Calculated properties

Calculations on Mn3Nb2V in P63/mmc (parallel spin alignment) with rev-vdW-DF2+SOC yield a density of states within about 0.4 eV of the Fermi level of 1.458 states/eV per atom and a largest orbital moment on one atom, in size of 0.002 μB.
Calculations on Fe2Pd7Pt3 in C2/m (sheared by +3.6% between the [010] and [100] axes) with hybrid DFT (HSE06) yield a density of states within about 0.4 eV of the Fermi level of 0.503 states/eV per atom, a spin polarisation near the Fermi level of -47.87 %, a largest spin moment on one atom of 3.815 μB, an energy relative to the unstrained cell of 4.944 meV/atom and a shear stress of 2.905 GPa.
With DFT (r2SCAN), we obtain for Au2PdTa3Zn6 in Cmmm a density of states within about 0.4 eV of the Fermi level of 0.367 states/eV per atom, a shear modulus (Hill average) of 55.58 GPa, a Young's modulus (Hill average) of 149.1 GPa, a Poisson's ratio (Hill average) of 0.341, a longitudinal speed of sound in a polycrystal of 4.233 km/s and a transverse speed of sound in a polycrystal of 2.078 km/s.
Calculations on HfN2W in P-6 (biaxially strained by -1.6% in the (10-10) plane) with LAK yield a density of states within about 0.4 eV of the Fermi level of 0.141 states/eV per atom.
With DFT-LDA, we obtain for HgSnSr2 in P4/mmm (P4/mmm ordering, 67% unlike pairs) a density of states within about 0.4 eV of the Fermi level of 0.433 states/eV per atom.
With hybrid DFT (HSE06), we obtain for Ta3In2Te6 in R32 (on the lattice of Ta3In2Se6) (remark: doubtful: a control may not isolate what it is meant to, or may not be quite as described) a density of states within about 0.4 eV of the Fermi level of 0.325 states/eV per atom.
Calculations on ZnAl2B6 in P6/mmm (P6/mmm order with 42% unlike pairs) with DFT-LDA yield a density of states within about 0.4 eV of the Fermi level of 0.116 states/eV per atom.
Calculations on MoNbS4 in Pmmn with HSE06+D3(BJ) yield a density of states within about 0.4 eV of the Fermi level of 0.333 states/eV per atom.